1. Na2CeHfSe4 (space group P2/m): r²SCAN+rVV10 bulk resistivity times mean free path along the axis where the product is largest 231 ×10⁻¹⁶ Ω m²